{"formula": "ScAl₂N₃", "sg": "I4̄m2", "case": "pressurized to 10 GPa", "xc": "GGA-PBEsol", "calculated band gap [eV]": 2.3}
{"formula": "Mg2NbO3", "sg": "C2/m", "xc": "GGA-PBEsol", "density of states within about 0.4 eV of the Fermi level [states/eV per atom]": 0.151, "shear modulus (Hill average) [GPa]": 132.6, "Young's modulus (Hill average) [GPa]": 325.9, "highest zone-centre vibration of the computed cell [cm⁻¹]": 666.4, "Poisson's ratio (Hill average)": 0.229, "longitudinal speed of sound in a polycrystal [km/s]": 8.332}
{"formula": "HfMoSe₂Te₂", "sg": "P6̄m2", "xc": "r²SCAN+rVV10", "volume [Å³ per atom]": 25}
{"formula": "BaCaIr₂N₂", "sg": "P4̄m2", "xc": "HSE", "calculated band gap [eV]": 0.0}
{"formula": "BAl₂PAs₂", "sg": "Immm", "xc": "HSE", "lowest optical phonon at the zone centre (negative if imaginary) [cm⁻¹]": -525.8}
{"formula": "LaSc₂F₃At₆", "sg": "Cm", "xc": "BEEF-vdW", "calculated smallest direct gap [eV]": 1.385}
{"formula": "SrAsPN₄", "sg": "Cc", "xc": "GGA-PBEsol", "lowest optical phonon at the zone centre (negative if imaginary) [cm⁻¹]": 95.81, "mean electronic relative permittivity": 4.908, "long-wavelength refractive index (mean over directions)": 2.215}
{"formula": "ScS₂", "sg": "C2/m", "xc": "PET-OMat-S (machine-learned potential)", "volume [Å³ per atom]": 20}
{"formula": "Na₃TaSe₄", "sg": "I4̄2m", "xc": "r²SCAN", "highest zone-centre vibration of the computed cell [cm⁻¹]": 275.7}
{"formula": "Hg₂SnGeAs₄", "sg": "I4̄2m", "xc": "HSEsol", "volume [Å³ per atom]": 26}
{"formula": "In₄GeBi₂S", "sg": "I4̄2m", "xc": "PET-MAD-S 1.6 (machine-learned potential)", "volume [Å³ per atom]": 33}
{"formula": "Rb₂SrMgBi₂", "sg": "P4̄m2", "xc": "HSE", "calculated smallest direct gap [eV]": 1.000}
{"formula": "Ba₂SrCa₇Zn₂", "sg": "I4mm", "xc": "HSE", "calculated band gap [eV]": 0.0}
{"formula": "VIr₂Ni₂", "sg": "C2/m", "xc": "GGA-PBEsol", "remark": "doubtful: the average over energy may be far from the value at the Fermi level itself, and can even change the other way", "density of states within about 0.2 eV of the Fermi level [states/eV per atom]": 1.285}
{"formula": "InGaSbAs", "sg": "P4/nmm", "xc": "r²SCAN+SOC", "remark": "doubtful: the cell and its end members may not have kept one structure", "energy of mixing from InGaSb2 and InGaAs2 in the P4/nmm structure [meV/atom]": -0.189}
{"formula": "ordered CaAs₀.₅P₃.₅", "sg": "P1", "xc": "GGA-PBEsol", "volume [Å³ per atom]": 23}
{"formula": "LiGeAs", "sg": "R3m", "xc": "r²SCAN", "density of states within about 0.4 eV of the Fermi level [states/eV per atom]": 0.066, "highest zone-centre vibration of the computed cell [cm⁻¹]": 281.5}
{"formula": "ZnSiSb2", "sg": "I-42d", "xc": "r²SCAN", "volume [Å³ per atom]": 27}
{"formula": "Ca₄Ir₂Pt₂C₃N", "sg": "Fmmm", "xc": "PET-OMat-S (machine-learned potential)", "remark": "without LO-TO splitting", "highest zone-center phonon frequency [cm⁻¹]": 966}
{"formula": "zirconium disulfide (ZrS₂)", "sg": "R3̄m", "case": "+1% (0001) biaxial strain", "xc": "DFT-LDA", "lowest optical phonon at the zone centre (negative if imaginary) [cm⁻¹]": 21.93}
{"formula": "PbCdSnTe3", "sg": "Imm2", "xc": "GGA-PBEsol", "volume [Å³ per atom]": 30}
{"formula": "Si", "sg": "Ia-3", "case": "-1.2% uniaxial strain along [111]", "xc": "Stillinger-Weber (force field)", "energy relative to the unstrained cell [meV/atom]": -0.427, "uniaxial stress, positive in tension [GPa]": 0.525}
{"formula": "ordered Hf₀.₅Zr₀.₅Co₂", "sg": "F4̄3m", "xc": "MACE-MPA-0 (machine-learned potential)", "bulk modulus [GPa]": 175}
{"formula": "HfRh2Pt", "sg": "P4/mmm", "xc": "r²SCAN", "density of states within about 0.2 eV of the Fermi level [states/eV per atom]": 0.603, "mean Fermi velocity [10⁵ m/s]": 5.027}
{"formula": "phosphorus pentafluoride (PF₅)", "sg": "P6₃/mmc", "case": "pressurized to 0.5 GPa", "xc": "DFT-LDA", "volume [Å³ per atom]": 11}
{"formula": "Ta₅MoCN₅", "sg": "P3m1", "xc": "GGA-PBEsol", "remark": "without LO-TO splitting", "highest zone-center phonon frequency [cm⁻¹]": 702}
{"formula": "CsC2", "sg": "I4/mmm", "xc": "MS-PBEl", "volume [Å³ per atom]": 33}
{"formula": "VNb2", "sg": "I4/mmm", "case": "on the lattice of VMo2", "xc": "SCAN+rVV10", "density of states within about 0.2 eV of the Fermi level [states/eV per atom]": 1.323, "mean Fermi velocity [10⁵ m/s]": 4.625}
{"formula": "alpha-Zn2V2O7", "sg": "C2/c", "case": "+2.25% shear strain between [010] and [100]", "xc": "GGA-PBEsol", "lowest optical phonon at the zone centre (negative if imaginary) [cm⁻¹]": 72.47, "mean electronic relative permittivity": 4.478, "long-wavelength refractive index (mean over directions)": 2.116}
{"formula": "MnCuZn₆", "sg": "P4/mmm", "xc": "GGA-PBEsol", "remark": "doubtful: it relaxed to a cell whose proportions differ from the given one's by over 8%", "volume [Å³ per atom]": 13}
{"formula": "MgCuIn", "sg": "F4̄3m", "xc": "GGA-PBEsol", "elastic Debye temperature [K]": 268.5}
{"formula": "CoMn2Ni", "sg": "P4/mmm", "xc": "GGA-PBEsol", "remark": "not the ground state", "elastic constant C12 [GPa]": 450.8, "elastic constant C13 [GPa]": 300.8, "elastic constant C33 [GPa]": 431.1, "elastic constant C44 [GPa]": 208.0, "largest spin moment on one atom [μB]": 0.942, "Poisson's ratio (Hill average)": 0.331}